Simulation summary

With B3LYP-D4/C-PCM, we obtain for the third TS in the aqueous-phase In-O bond cleavage of InCl2(H2O)-OIn(OH)2(H2O) (a cluster model of In2O3) by H2O2 without breaking its O-O bond (3 further explicit waters, etchant at 1 mol/L, a path on which the metal first binds the new group; at this point: In-O breaks) a In-O distance (bond to the leaving group) of 3.036 Å and a magnitude of the imaginary frequency of 84 cm-1.